Calculated properties

HSE06@PBE run on rock-salt MgS in Fm-3m, (001) surface, 10.4 Å film finished: E_vac − E_VBM = 6.24 eV
r2SCAN+D3(BJ)-ATM run on In₂Al₂P₃As in Amm2, orthorhombic, neutral Al-site vacancy (VAl) (next to 2 As and 2 P), supercell of 32 atoms (remark: doubtful: the moment doesn't fit the electron count, so bands are partly filled on this k-mesh) finished: net spin magnetisation per cell = 1.333 μ_B, highest spin magnetic moment among all atomic sites = 0.193 μ_B
DFT (PBE) run on WTiO4 in Cmmm, (010) surface, 13.7 Å film (remark: doubtful: it includes the strain energy of another functional's geometry) finished: γ_surf = 0.70 J/m²
DFT (PBEsol) run on BN (boron nitride), Se incorporated on the N sublattice (SeN) in a sheet, 1 out of 16 finished: net spin magnetisation per cell = 1 μ_B, highest spin magnetic moment among all atomic sites = 0.089 μ_B
DFT (r2SCAN) run on RhTaO₄(110) in I4₁md, tetragonal, 4.7 Å thick film finished: E_vac − E_VBM = 7.50 eV
PW91 run on Li3Al2GaO6 in P31m, (10-10) surface, 13.9 Å film (remark: doubtful: it includes the strain energy of another functional's geometry) finished: γ_surf = 1.12 J/m²
DFT (LDA) run on Pd₂SeTe(112̄0) in P6̄m2, hexagonal, 4.1 Å thick film (remark: doubtful: it includes the strain energy of another functional's geometry) finished: γ_surf = 0.62 J/m²
HSE06@PBE run on SiGe in P3m1, trigonal, neutral Ge-on-Si antisite (GeSi) (site 2 of 4), supercell of 32 atoms finished: calculated largest energy gap near the Fermi level = 0.784 eV, calculated energy gap between occupied and unoccupied states = 0.784 eV [experimental value: Si0.5Ge0.5 (alloy, amorphous): optical gap 1.43 eV (film, hydrogenated a-Si,Ge:H, about 50 at.% Ge, magnetron sputtered, Tauc plot)]